{"formula": "trigonal Ta2NbC3(10-10)", "sg": "P-3m1", "case": "8.2 Å film", "xc": "PBEsol", "density of states within about 0.2 eV of the Fermi level [states/eV per atom]": 0.371}
{"formula": "TiMo", "case": "(010)-oriented film, about 9 Å thick ({110} on the underlying cubic axes), with Ta for the outermost Ti", "xc": "PBEsol", "density of states within about 0.2 eV of the Fermi level [states/eV per atom]": 0.987}
{"formula": "orthorhombic CoNi2Si6(001)", "sg": "Immm", "case": "11.3 Å film", "xc": "LDA", "density of states within about 0.2 eV of the Fermi level [states/eV per atom]": 0.218}
{"formula": "tetragonal TiTaRu2(110)", "sg": "P4/mmm", "case": "8.7 Å film", "xc": "PBE", "density of states within about 0.2 eV of the Fermi level [states/eV per atom]": 0.733}
{"formula": "hexagonal Sr3CrN3(0001)", "sg": "P6_3/m", "case": "7.9 Å film", "xc": "PBE", "remark": "doubtful", "density of states within about 0.2 eV of the Fermi level [states/eV per atom]": 0.324}
{"formula": "orthorhombic ordered PdGe0.5Si0.5", "sg": "Pmn2_1", "xc": "LDA", "density of states within about 0.2 eV of the Fermi level [states/eV per atom]": 0.246}
{"formula": "TiReSi", "case": "(10-10)-oriented film, about 8 Å thick (on the ordered crystal's own axes), with Co for the outermost Re", "xc": "r2SCAN+SOC", "remark": "doubtful", "density of states within about 0.2 eV of the Fermi level [states/eV per atom]": 0.267}
{"formula": "W", "case": "(111)-oriented film, about 7 Å thick, with Ta for the outermost W", "xc": "PBEsol", "remark": "doubtful", "density of states within about 0.2 eV of the Fermi level [states/eV per atom]": 0.564}
{"formula": "orthorhombic In(001)", "sg": "Cmce", "case": "7.6 Å film", "xc": "PBE", "remark": "doubtful", "density of states within about 0.2 eV of the Fermi level [states/eV per atom]": 0.441}
{"formula": "tetragonal Ta3Ga2(100)", "sg": "P4/mbm", "case": "3.4 Å film", "xc": "PBE", "density of states within about 0.2 eV of the Fermi level [states/eV per atom]": 0.959}
{"formula": "K", "case": "(001)-oriented film, about 8 Å thick", "xc": "PBE+SOC", "density of states within about 0.2 eV of the Fermi level [states/eV per atom]": 0.881}
{"formula": "cubic CdO", "sg": "Fm-3m", "xc": "optB86b-vdW", "density of states within about 0.2 eV of the Fermi level [states/eV per atom]": 0.231, "mean Fermi velocity [10⁵ m/s]": 2.271}
{"formula": "MoPt2-type VPt2(001)", "sg": "Immm", "case": "12.6 Å film", "xc": "r2SCAN+rVV10", "density of states within about 0.2 eV of the Fermi level [states/eV per atom]": 1.113}
{"formula": "orthorhombic LaTh3Zn2(110)", "sg": "Fmm2", "case": "9.7 Å film", "xc": "PBEsol", "density of states within about 0.2 eV of the Fermi level [states/eV per atom]": 1.213}
{"formula": "orthorhombic ordered TaAs0.5P0.5(010)", "sg": "Imm2", "case": "5.1 Å film", "xc": "PBE", "density of states within about 0.2 eV of the Fermi level [states/eV per atom]": 0.840}
{"formula": "tetragonal Mn2FeNi", "sg": "P4/mmm", "xc": "PBEsol", "density of states within about 0.2 eV of the Fermi level [states/eV per atom]": 0.985, "mean Fermi velocity [10⁵ m/s]": 2.354, "spin polarisation near the Fermi level [%]": 28.58, "shear modulus (Hill average) [GPa]": 82.89, "Young's modulus (Hill average) [GPa]": 217.2, "elastic constant C11 [GPa]": 251.4}
{"formula": "L12 ScIn3", "xc": "PBEsol", "remark": "doubtful", "density of states within about 0.2 eV of the Fermi level [states/eV per atom]": 0.515, "mean Fermi velocity [10⁵ m/s]": 5.750}
{"formula": "hexagonal close-packed Pd(0001)", "case": "4.6 Å film", "xc": "PBEsol", "density of states within about 0.2 eV of the Fermi level [states/eV per atom]": 2.394}
{"formula": "trigonal GeSiCSn(11-20)", "sg": "P3m1", "case": "5.6 Å film", "xc": "PBE+D3(BJ)", "density of states within about 0.2 eV of the Fermi level [states/eV per atom]": 0.324}
{"formula": "orthorhombic HfTa2Si6", "sg": "C222", "xc": "PBEsol", "density of states within about 0.2 eV of the Fermi level [states/eV per atom]": 0.211}
{"formula": "orthorhombic RuCoAl(001)", "sg": "Cmcm", "case": "10.6 Å film", "xc": "PBEsol", "density of states within about 0.2 eV of the Fermi level [states/eV per atom]": 1.075, "spin polarisation near the Fermi level [%]": -24.56, "largest spin moment on one atom [μB]": 1.592}
{"formula": "2H-Ag(0001)", "case": "11.8 Å film", "xc": "r²SCAN", "density of states within about 0.2 eV of the Fermi level [states/eV per atom]": 0.273}
{"formula": "CsCl-type CoSi", "sg": "Pm-3m", "case": "(110) surface, 9.7 Å film", "xc": "PBEsol", "density of states within about 0.2 eV of the Fermi level [states/eV per atom]": 0.642, "spin polarisation near the Fermi level [%]": -0.68, "largest spin moment on one atom [μB]": 0.538}
{"formula": "Sn", "case": "(110)-oriented film, about 10 Å thick, with Si for the outermost Sn", "xc": "PBEsol", "remark": "doubtful", "density of states within about 0.2 eV of the Fermi level [states/eV per atom]": 0.655}